Simulation summary

PrAg7O12 (Im-3), +2.25% uniaxial strain along [110] / DFT (PBEsol) (remark: 4f levels left out) / calculated bandgap 0.00 eV